MACE-MPA-0 (machine-learned potential) gives a neutral sulfur vacancy (site 7 of 7) in Mo3 S7 Se1 Ti1 (Pm, #6) (24-atom supercell, elemental reference states) (remark: doubtful: it includes the strain energy of another functional's geometry) a ΔEf of 2.5 eV.

DFT (LDA) predicts that a neutral lanthanum vacancy in La1 Nb1 O4 (P2₁, #4) (24-atom supercell, elemental reference states) (remark: doubtful: it includes the strain energy of another functional's geometry) has a ΔEf of 14.8 eV.

rVV10 gives a neutral W vacancy (site 2 of 3) in TaW3S2Se6 (Pmm2) (24-atom cell, from the pure elements) a ΔEf of 3.6 eV.

SevenNet-l3i5 (machine-learned potential) gives a neutral C vacancy (next to 3 Hf and 3 Zr) in Hf2ZrC3 (C2/m) (24-atom cell, from the pure elements) a ΔEf of 1.3 eV.